Calculated properties

AuBO₃ [P2₁/m] by r²SCAN+rVV10 => volumetric mass density 7.22 g/cc, energy relative to competing phases 140 meV/atom, atomization energy per atom 4.97 eV/atom
Ca₂NiSn₆ [Fm3̄m] by r²SCAN => volumetric mass density 6.20 g/cc, energy relative to competing phases 160 meV/atom, atomization energy per atom 3.41 eV/atom, N(EF) 0.41 per eV per atom